First-principles data

| compound | symmetry | functional | exfoliation energy (E_exf) [meV/Å²] | exfoliation energy without dispersion correction [meV/Å²] |
|---|---|---|---|---|
| In2Se3 | P31m | r²SCAN+rVV10 | 30.9 | 16.1 |
| Lu2C | No. 166 | r²SCAN+D4 | 142.5 | 134.40 |